DFT results

[RPBE-D3//r2SCAN+rVV10] AlMe2(OiPr) adsorbed on fluorinated anatase TiO2(101), with 5.2 terminal F and 5.2 bridging F per nm², coverage 0.86 × 10¹⁴ cm⁻², molecular state (remark: not checked against measurements; counts from the monomer, though the vapour can be largely dimers): adsorption energy, negative when adsorption is favourable = -1.38 eV
[HSE06-D3//r2SCAN+rVV10] AlEt3 adsorbed on fluorinated β-Ga2O3(010), with 2.9 terminal F and 8.7 bridging F per nm², coverage 0.73 × 10¹⁴ cm⁻², molecular state (remark: not checked against measurements; partly dissociated, with a bond stretched by over 18%; counts from the monomer, though the vapour can be largely dimers; the surface is metastable, as it has a lower form; at best metastable, as a reacted form is lower in r2SCAN+rVV10; a bond of the surface opens): adsorption energy, negative when adsorption is favourable = -2.95 eV
[rev-vdW-DF2] SiH2I2 on the Si-terminated tetragonal WSi2(112) surface at an initial I coverage of 5.6 atoms/nm², simulation cell of 1.24 nm² in the surface plane (remark: this method missed its lab check on clean surfaces; the surface itself rearranges; the layer has a lower arrangement that the search missed; may include a further rebuilding of the surface): surface binding energy of the adsorbate, Eb (negative if bound) = -0.50 eV, weakening of adsorption relative to the clean surface (positive if weaker) = 0.13 eV
[vdW-DF2] CO/Nb(110), clean surface, coverage 0.81 × 10¹⁴ cm⁻², molecular state (remark: the same calculation in r2SCAN+rVV10 missed its lab check): adsorption energy, negative when adsorption is favourable = -1.95 eV
[r2SCAN+rVV10//rev-vdW-DF2] H2O2* on PF3-precovered Ir(111), 2.9 PF3 nm⁻², simulation cell of 1.03 nm² in the surface plane (remark: the same calculation in rev-vdW-DF2 missed its lab check on clean surfaces): surface binding energy of the adsorbate, Eb (negative if bound) = -0.86 eV, weakening of adsorption relative to the clean surface (positive if weaker) = -0.02 eV
[rev-vdW-DF2] CH3OH* on CH2CHCH2-precovered Ru(0001), 2.9 CH2CHCH2 nm⁻², simulation cell of 1.02 nm² in the surface plane (remark: this method missed its lab check on clean surfaces): surface binding energy of the adsorbate, Eb (negative if bound) = -0.56 eV
[rev-vdW-DF2] CH3 adsorbed on Si-terminated CoSi2(111) precovered with 5.4 CH3 per nm², simulation cell of 1.12 nm² in the surface plane (remark: this method missed its lab check on clean surfaces; the surface itself rearranges; the layer rearranges into a lower form than its reference): surface binding energy of the adsorbate, Eb (negative if bound) = -2.65 eV, weakening of adsorption relative to the clean surface (positive if weaker) = -0.30 eV
[RPBE//rev-vdW-DF2] adsorbed HCl on the Al-terminated ZrAl3(110) slab in the D0₂₃ structure (remark: the same calculation in rev-vdW-DF2 missed its lab check): surface binding energy of the adsorbate, Eb (negative if bound) = -0.04 eV
[rev-vdW-DF2] Mo(CO)6 adsorbed on the (110) facet of tetragonal-phase MoSi2 terminated by molybdenum and silicon (remark: this method missed its lab check): surface binding energy of the adsorbate, Eb (negative if bound) = -1.15 eV, formation energy taking Mo(s), CH4(g), H2O(g) and H2(g) as the reference states = 10.28 eV
[ωB97M-V//r2SCAN+rVV10] MoCl5 adsorbed on Si(100)-(2×1), with one F on each dimer atom, coverage 0.85 per nm², intact (remark: not checked against measurements; at best metastable, as a reacted form is lower in r2SCAN+rVV10): adsorption energy, negative when adsorption is favourable = -0.82 eV
[RPBE//rev-vdW-DF2] Al(CH3)2Cl adsorbed on Al/Ni-terminated NiAl(110) precovered with 3.0 Me-amd per nm², 1.64 nm² cell, Me-amd: N,N'-dimethylacetamidinate (remark: the same calculation in rev-vdW-DF2 missed its lab check on clean surfaces): surface binding energy of the adsorbate, Eb (negative if bound) = 0.31 eV
[RPBE] O2 on unpassivated TiC(100), coverage 0.82 × 10¹⁴ cm⁻², molecular state (remark: the same calculation in r2SCAN+rVV10 missed its lab check; at best metastable, as a reacted form is lower in r2SCAN+rVV10): adsorption energy, negative when adsorption is favourable = -0.21 eV
[rev-vdW-DF2] CH3* on PF3-precovered Rh(111), 3.0 PF3 nm⁻², simulation cell of 1.01 nm² in the surface plane (remark: this method missed its lab check on clean surfaces): surface binding energy of the adsorbate, Eb (negative if bound) = -2.12 eV, weakening of adsorption relative to the clean surface (positive if weaker) = 0.01 eV
[RPBE-D3//r2SCAN+rVV10] PH3 on AlN(10-10) with each top-layer Al capped by one F and each top-layer N by one H, coverage 1.08 × 10¹⁴ cm⁻², molecular state (remark: not checked against measurements): adsorption energy, negative when adsorption is favourable = -0.35 eV
[optB88-vdW//rev-vdW-DF2] chd adsorbed on Mo(110) precovered with 2.3 acac per nm², 1.75 nm² cell, acac: acetylacetonate, chd: 1,3-cyclohexadiene (remark: the same calculation in rev-vdW-DF2 missed its lab check on clean surfaces; the layer has a lower arrangement that the search missed): surface binding energy of the adsorbate, Eb (negative if bound) = -1.30 eV
[r2SCAN+rVV10//rev-vdW-DF2] adsorbed AlH2F on Al-terminated Ni2Al3(10-11) (remark: the same calculation in rev-vdW-DF2 missed its lab check): surface binding energy of the adsorbate, Eb (negative if bound) = -2.52 eV, energy of formation from Al(s), HF(g) and H2(g) = -2.85 eV
[RPBE//rev-vdW-DF2] AlH(CH3)2 adsorbed on Al/Sc-terminated Al3Sc(111) precovered with 4.3 N(CH3)2 per nm², 1.16 nm² cell (remark: the same calculation in rev-vdW-DF2 missed its lab check on clean surfaces): surface binding energy of the adsorbate, Eb (negative if bound) = -0.41 eV
[rev-vdW-DF2//r2SCAN+rVV10] Si2H6 on hydroxylated wurtzite ZnO(0001) (5.6 bridging OH/nm²), coverage 0.92 × 10¹⁴ cm⁻², molecular state (remark: not checked against measurements; the slab has an unscreened polarization field; at best metastable, as a reacted form is lower in r2SCAN+rVV10; a bond of the surface opens): adsorption energy, negative when adsorption is favourable = -0.72 eV
[r2SCAN+rVV10//rev-vdW-DF2] Al(CH3)3 adsorbed on Al-terminated RuAl(100) precovered with 5.6 Cl per nm², 1.07 nm² cell (remark: the same calculation in rev-vdW-DF2 missed its lab check on clean surfaces; the search may have missed a lower arrangement of the layer): surface binding energy of the adsorbate, Eb (negative if bound) = -2.21 eV, weakening of adsorption relative to the clean surface (positive if weaker) = -0.50 eV
[RPBE//rev-vdW-DF2] Ni(Me-amd)2 adsorbed on Ni/Si-terminated NiSi(111) precovered with 2.6 N(CH3)2 per nm², 1.54 nm² cell, Me-amd: N,N'-dimethylacetamidinate (remark: the same calculation in rev-vdW-DF2 missed its lab check on clean surfaces; the surface itself rearranges; a bond is so stretched that an adsorbate may be little more than its pieces; the layer rearranges into a higher form than its reference, and a lower one may exist): surface binding energy of the adsorbate, Eb (negative if bound) = 0.83 eV, weakening of adsorption relative to the clean surface (positive if weaker) = 3.18 eV
[HSE06-D3//r2SCAN+rVV10] O3 adsorbed on bare amorphous Al2O3, coverage 0.90 per nm², intact (remark: not checked against measurements; one small patch, and a learned potential made the glass): adsorption energy, negative when adsorption is favourable = -0.91 eV
[r2SCAN+rVV10//rev-vdW-DF2] CO adsorbed on Al/Co-terminated CoAl(110) precovered with 5.5 AlCl per nm², 0.91 nm² cell (remark: the same calculation in rev-vdW-DF2 missed its lab check on clean surfaces; the slab's lower magnetic state isn't used): surface binding energy of the adsorbate, Eb (negative if bound) = -2.51 eV, weakening of adsorption relative to the clean surface (positive if weaker) = 0.01 eV
[rev-vdW-DF2] SiH2I2(ads) on NiSi2(111) (Si-term., 1.7 PF3/nm² preadsorbed), simulation cell of 1.15 nm² in the surface plane (remark: this method missed its lab check on clean surfaces; an adsorbed state may be short-lived): surface binding energy of the adsorbate, Eb (negative if bound) = -0.60 eV, weakening of adsorption relative to the clean surface (positive if weaker) = -0.05 eV
[r2SCAN+rVV10] SiMe3Cl adsorbed on α-cristobalite SiO2(101) with 4.9 Cl per nm², coverage 0.61 per nm², intact (remark: not checked against measurements): adsorption energy, negative when adsorption is favourable = -0.33 eV